Computed values

| Compound | Symmetry | System | Functional | Remark | Result |
|---|---|---|---|---|---|
| CCo₄Mo₆Ni₂ | Fd3̄m | - | GGA-PBE | - | maximum atom-resolved spin moment 0.000 Bohr magnetons |
| ordered In₀.₅Al₀.₅P₀.₅As₀.₅ | P3m1 | +1% biaxial strain in the (0001) plane | SevenNet-0+D3(BJ) (machine-learned potential) | without LO-TO splitting | highest optical phonon frequency at Γ 398 cm^-1 |
| BiHoPt | P4₂/mmc | - | GGA-PBEsol | - | lattice parameter a 4.643 angstrom; lattice parameter c 7.093 angstrom; crystal density 12.36 g/cm3; mean nearest-neighbour distance 2.921 angstrom |
| Zr3TiPt4Si4 | Pm | -1% biaxial strain in the (001) plane | r²SCAN | - | calculated Eg 0.00 eV |